{"formula": "CoAl", "sg": "Pm-3m", "case": "P trapped at a vacancy of Al, P next to 8 Co and 6 Al", "xc": "r²SCAN", "remark": "run without spin, though r2SCAN would give the crystal moments", "energy quantum of the softest of the three localised phosphorus vibrations with the host held fixed [meV]": 33, "second-lowest of the three local vibrational mode energies of P (host atoms fixed) [meV]": 33, "highest P vibrational frequency ħω in the rigid-lattice approximation [meV]": 33}
{"formula": "Se-doped InN (P63mc, 6.25% of N sites substituted, 2.0×10²¹ cm⁻³)", "case": "non-SOC calculation, ordered array of neutral impurities, host at its undoped r2SCAN lattice constants", "xc": "LAK on r2SCAN geometries", "remark": "the same calculation in HSE06 missed its lab check", "conductivity effective mass along c (pristine host, rigid-band model, same electron density) [m0]": 0.532, "optical mass tensor component normal to c for undoped host bands rigidly filled to the same electron density [m0]": 0.569}
{"formula": "orthorhombic (Pca2_1) Hf0.5Zr0.5O2(111) ferroelectric capacitor with Ru(0001) electrodes at zero bias", "case": "6 cation planes thick, ordered alloy, hcp Ru strained to fit the film, abrupt single-domain model, polarization counted from cubic fluorite, with Zr in place of all the outermost cations at its top interface, at the top electrode", "xc": "PBEsol with a finer k-mesh on r2SCAN+rVV10 geometries", "remark": "the same calculation in r2SCAN+rVV10 missed its lab check; includes any change in the interface's bonding", "switching-induced shift of the electron injection barrier (P away from minus toward the electrode) [eV]": -0.25}
{"formula": "reaction AlH(CH3)2* → AlH(CH3)* + CH3* on Al-terminated γ-TiAl(110) precovered with 3.7 CH3CH(CH3)O per nm²", "case": "1.37 nm² of surface per periodic cell", "xc": "r2SCAN+rVV10//rev-vdW-DF2", "remark": "the same calculation in rev-vdW-DF2 missed its lab check on clean surfaces' barriers; an adsorbed state may be short-lived; the layer rearranges into a higher form than its reference, and a lower one may exist; the search may have missed a lower arrangement of the layer; the barrier may be far too high, as the top wasn't joined to the reactant; no saddle, as the path falls straight to the products; the slab's lower magnetic state isn't used; further bonds break past the saddle", "maximum energy along the proposed reaction path, relative to the adsorbed reactant [eV]": 0.83}